DFT results

Y3Sc2Zn3 in Immm | r²SCAN | real part of the dielectric function at 633 nm: 0.84 | Im(ε) at 633 nm: 16
Ag5Au2Bi intermetallic in Immm | r²SCAN | real part of the dielectric function at 633 nm: -17 | Im(ε) at 633 nm: 15
Ca2Rh3PtSi4 in P-4m2 | r²SCAN | real part of the dielectric function at 633 nm: -9.5 | Im(ε) at 633 nm: 10
WFeNi2 in I4/mmm | r²SCAN | real part of the dielectric function at 633 nm: 10 | Im(ε) at 633 nm: 31